1. bare Mo(110) versus amorphous Si3N4 with 4.3 NH2 and 4.3 NH per nm², initial uptake of bis(tert-butylimido)bis(dimethylamido)molybdenum after the inhibitor 3-hexyne (100 Pa; a full layer wherever it stays), precursor at 10 Pa: transition-state theory on rev-vdW-DF2//r²SCAN+rVV10 (no better than guessing on published processes) (remark: this method missed its lab check on sticking probabilities; first steps on ideal surfaces, not a film's selectivity; one patch of a glass that a learned potential made; the slab has a lower form; this approach missed its lab check on selectivity; uptake on Mo(110) is rough) log10 of the uptake rate on Mo(110) over that on Si3N4 (150 °C) -43.5, log10 of the uptake rate on Mo(110) over that on Si3N4 (250 °C) -35.6, log10 of the uptake rate on Mo(110) over that on Si3N4 (350 °C) -30.3